Task: estimate the r2SCAN+U result for the (10-11) surface of NiPdF6 (R-3) (ending in half a plane of Ni over F).
Answer: outer atoms move out from slab middle (Ni) -1.45 Å

Q: What does r2SCAN+rVV10 give for the (110) surface of NbTe4 (P4/ncc) (ending in 2 Te over Te)?
A: The outer atoms move out from slab middle (Te) is 0.01 Å.

Q: What does r2SCAN give for the (110) surface of LaPd4Sb (Cmmm) (ending in half a plane of PdSb over Pd)?
A: The outer atoms move out from slab middle (Sb) is 0.04 Å and the outer atoms move out from slab middle (Pd) is -0.42 Å.

Q: What does r2SCAN give for the (110) facet of tetragonal YSi3 (I4/mmm, no. 139) (top layer a half-occupied layer of YSi2, then Si)?
A: The outer atoms move out from slab middle (Y) is -0.28 Å.